Calculations on AlPSe3 (space group C2/m) with HSE06+D3(BJ) yield a computed E_gap of 1.48 eV.

Calculations on CuGaLaNi (space group R3m) (+1.5% uniaxial strain along [1-100]) with PBEsol (remark: without LO-TO splitting) yield an ω_max(Γ) of 236 1/cm.